Computed values

PBEsol run on F diffusion along the coincidence interface of Ir(111) with Si-terminated 3C-SiC(111), matched at 4:3 surface cells, rotated by 30°, SiC strained by 1.9% and 1.9% (remark: the same calculation in r2SCAN missed its lab check; an idealized interface) finished: relative stability of substitutional F (energy above the lowest-energy F state there) = 0.00 eV, E(F_Ir + V_Ir pair) − E(most stable F state there) = 0.28 eV, energy of the F interstitial relative to the lowest-energy F configuration there = 1.34 eV
r2SCAN+rVV10 run on F diffusion along the coincidence interface of Rh(111) with two sheets of graphene, matched at 13:16 surface cells, rotated by 13.9°, graphene strained by -1.6% and -1.6% (remark: the same calculation in r2SCAN missed its lab check; an idealized interface) finished: relative stability of substitutional F (energy above the lowest-energy F state there) = 0.76 eV, energy of the F interstitial relative to the lowest-energy F configuration there = 0.00 eV
RPBE run on F diffusion along the coincidence interface of Ir(111) with N-terminated TiN(111), matched at 16:13 surface cells, rotated by 13.9°, TiN strained by 0.8% and 0.8% (remark: the same calculation in r2SCAN missed its lab check; an idealized interface) finished: relative stability of substitutional F (energy above the lowest-energy F state there) = 0.00 eV, energy of the F interstitial relative to the lowest-energy F configuration there = 0.35 eV